Computed values

1. orthorhombic BaZnO2 [Pnma], (100) slab, 11.9 Å film: HSE06 computed smallest direct gap 2.463 eV
2. rhombohedral YLuO3 [R-3]: r2SCAN unit-cell parameter a 5.705 angstrom, cell length c 14.97 angstrom
3. rhombohedral Rb4KH5 [R-3m], neutral V_Rb (site 2 of 2), 40-atom cell, from the pure elements: r2SCAN defect formation energy 3.27 eV
4. tetragonal NbRh3In2 [P4/mmm]: HSE06 cell volume per atom 16.0 Å³/atom